{"compound": "L12 Pt3Al", "method": "PBE", "density [g/cm³]": 16.89, "energy above competing phases [meV/atom]": 16, "cohesive energy [eV/atom]": 5.69, "states at Fermi level [per eV per atom]": 0.75, "expt.": "Pt3Al (phase not stated): density 17.453 g/cm³ (X-ray)"}